Computed values

We ran r2SCAN+rVV10 on WSe2 (0001) [P63/mmc] on top of ZnAl2O4 (111) [Fd-3m] and found that its closest atomic contact across the interface is 2.38 Å.
When P42/mnm SnO2(100) on P-43m Cu3NbSe4(110) is calculated with r2SCAN+rVV10, the closest atomic contact across the interface is 1.91 Å.